Simulation summary

At the r2SCAN+rVV10 level, the added W atom (originally bonded to 4 W) carrying 5 CO on (110) surface of tungsten with one adatom (1.77 nm² surface cell) (remark: a state may be metastable) shows a Bader charge of the W atom of 1.35 e, a total Bader charge of the ligands of -4.78 e, an outward displacement of the W atom of 0.28 Å, a length of the W atom's shortest bond to the surface of 2.65 Å and a number of the W atom's remaining bonds to the surface of 4.

At the r2SCAN+rVV10 level, interstitial W in GaAlSb2 (P-4m2) (an ordered alloy) shows a Bader charge of the W atom (defect charge +2) of 0.16 e, a Bader charge of the W atom (defect charge +1) of -0.03 e and a Bader charge of the W atom (defect charge 0) of -0.19 e.